Computed values

Task: estimate the HSE06+D3 result for a freestanding sheet of Pd3V2S8 (palladium vanadium sulfide) (#164) (3L).
Answer: cleavage energy Ecl 0.28 J/m2

Q: What does HISS give for neutral antisite Ir on the Rh sublattice in Ba-Rh-Ir-Sn compound BaRhIrSn2 (#129) (calculated in a cell of 30 atoms)?
A: The electronic DOS in a window of about ±0.4 eV centered on the Fermi energy is 0.474 states/eV per atom.

Task: estimate the DFT (PBEsol) result for the (100) surface plane of CaIrFeGe2 (calcium iridium iron germanide) (#119) (4.1 Å thick).
Answer: electronic DOS in a window of about ±0.2 eV centered on the Fermi energy 0.642 states/eV per atom, spin polarisation near the Fermi level -37.64 % and maximum spin magnetic moment on a single atom 2.415 μ_B

Q: What does DFT (PBEsol) give for the Mn-Fe-Co compound Mn2FeCo (#8)?
A: The cell length a is 8.854 Å, the b-axis length is 2.432 Å, the c is 4.249 Å, the mass per unit volume is 9.299 g cm⁻³, the ⟨dNN⟩ is 2.385 Å and the average nearest-neighbor distance around Co (CN = 12) is 2.421 Å.

Q: What does DFT-LDA give for phenacite-type germanium nitride?
A: The calculated largest energy gap near the Fermi level is 2.156 eV and the calculated energy gap between occupied and unoccupied states is 2.156 eV.

Task: estimate the HSE06+D3(BJ) result for a freestanding sheet of PtPd2Te3Se3 (#146) (layer number N = 1) (remark: doubtful: this k-mesh is coarse for a metal).
Answer: CBM depth below vacuum 4.02 eV

Q: What does r2SCAN meta-GGA give for Cu substituting for Mn in CsCl-type MnPd (1 in every 16 substituted)?
A: The cell length a is 3.099 Å, the avg. dopant–NN distance (8 neighbors) is 2.653 Å and the lattice volume change on a per-atom basis is -0.845 %.

Q: What does HSE03 give for Sb substituting for Se in MgAgSe2O6 (#12) (1 in every 6 substituted) (remark: doubtful: the average over energy may be far from the value at the Fermi level itself, and can even change the other way)?
A: The electronic DOS in a window of about ±0.4 eV centered on the Fermi energy is 0.039 states/eV per atom.

Q: What does PET-OMat-S (machine-learned potential) give for the (11-20) surface plane of AuIn2Sn2Sb (gold indium tin antimonide) (#166) (5.4 Å thick)?
A: The E_surf is 0.23 J/m2.

Task: estimate the PET-MAD-S 1.6 (machine-learned potential) result for Pb substituting for Al in ordered Ga0.75Al0.25Sb (#20) (1 in every 4 substituted).
Answer: energy of substitution 1.05 eV

Task: estimate the r2SCAN meta-GGA result for In substituting for Al in Mo3Al2C (molybdenum aluminum carbide) (#213) (1 in every 8 substituted).
Answer: cell length a 6.890 Å, avg. dopant–NN distance (12 neighbors) 2.883 Å and lattice volume change on a per-atom basis 1.623 %

Task: estimate the HSE12s result for the Nb-Cu-Al compound Nb2Cu3Al (#194).
Answer: magnetic moment 0.32 μB/atom